| Compound | Space group | System | Functional | Remark | WF [eV] |
|---|---|---|---|---|---|
| FeRhCu2 | I-4m2 | (100) surface, 5.5 Å film | r²SCAN | - | 4.60 |
| tetragonal Ag5La4Sr | P4/mmm | (110)-oriented surface, 5.3 Å slab | GGA-PBEsol | doubtful: the cells may differ in a second way, such as a distortion that only some of them made, so their differences needn't come from the stated change | 2.78 |
| monoclinic MoTi4HfN6 | C2/m | (100)-oriented surface, 4.5 Å slab | r²SCAN | - | 3.51 |
| Ta2Te2Se | - | 2D sheet | GGA-PBEsol | - | 4.79 |